DFT results

Calculations on Ca2ScAsO6 (space group R-3) with DFT (r2SCAN) yield an electronic permittivity of 4.00, a lowest optical vibration at Γ of 65 cm⁻¹, a highest vibration at Γ, with the longitudinal shift of 805 cm⁻¹ and a mean frequency of the polar vibrations of 145 cm⁻¹.

With DFT (r2SCAN), we obtain for Ga8S9 (space group P-3m1) an electronic permittivity of 5.62, a lowest optical vibration at Γ of 6 cm⁻¹ and a highest vibration at Γ, with the longitudinal shift of 452 cm⁻¹.

With DFT (r2SCAN), we obtain for Mg4BeSi10O25 (space group Cc) an electronic permittivity of 2.30, a lowest optical vibration at Γ of 33 cm⁻¹ and a highest vibration at Γ, with the longitudinal shift of 1269 cm⁻¹.

Calculations on fergusonite LaNbO4 with DFT (r2SCAN) yield an electronic permittivity of 4.41, a lowest optical vibration at Γ of 92 cm⁻¹ and a highest vibration at Γ, with the longitudinal shift of 827 cm⁻¹.

With DFT (r2SCAN), we obtain for LiBO2 (space group Cmc2_1) an electronic permittivity of 2.45, a lowest optical vibration of 71 cm⁻¹, a highest vibration at Γ, with the longitudinal shift of 1601 cm⁻¹ and a polar coupling factor 1/ε∞ − 1/ε0 of 0.205.

With DFT (r2SCAN), we obtain for Li5NCl2 (space group P-3m1) an electronic permittivity of 3.37, a lowest optical vibration of 100 cm⁻¹, a highest vibration at Γ, with the longitudinal shift of 705 cm⁻¹ and a polar coupling factor 1/ε∞ − 1/ε0 of 0.195.

With DFT (r2SCAN), we obtain for ScI3Cl2 (space group C2/c) an electronic permittivity of 4.29.

Calculations on CsCu3S2 (space group P-3m1) with DFT (r2SCAN) yield an electronic permittivity of 5.01.

With DFT (r2SCAN), we obtain for Na2SnF6 (space group I4/m) an electronic permittivity of 1.71.

Calculations on Rb2LiAlF6 (space group R-3m) with DFT (r2SCAN) yield an electronic permittivity of 2.05, a lowest optical vibration at Γ of 63 cm⁻¹, a highest vibration at Γ, with the longitudinal shift of 664 cm⁻¹ and a mean frequency of the polar vibrations of 113 cm⁻¹.

With DFT (r2SCAN), we obtain for Mg4V3O10(AsO4) (space group Cm) an electronic permittivity of 3.72, a lowest optical vibration of 84 cm⁻¹, a highest vibration at Γ, with the longitudinal shift of 1052 cm⁻¹ and a polar coupling factor 1/ε∞ − 1/ε0 of 0.218.

With DFT (r2SCAN), we obtain for LiBF4 (space group I4_1/a) an electronic permittivity of 1.78, a lowest optical vibration of 59 cm⁻¹, a highest vibration at Γ, with the longitudinal shift of 1174 cm⁻¹ and a frequency of Li in step with its own copies of 376 cm⁻¹.

With hybrid DFT (HSE06), we obtain for YBi3O6 (space group Ia-3) an electronic permittivity of 5.41, a lowest optical vibration at Γ of -129 cm⁻¹ and a highest vibration at Γ, with the longitudinal shift of 546 cm⁻¹.

With DFT (r2SCAN), we obtain for AgSbS2 (space group Cmc2_1) an electronic permittivity of 10.40.

Calculations on Cu3AuB4Se8 (space group P-4) with DFT (r2SCAN) yield an electronic permittivity of 9.36.

Calculations on LiBaTeF (space group P4/nmm) with DFT (r2SCAN) yield an electronic permittivity of 4.35.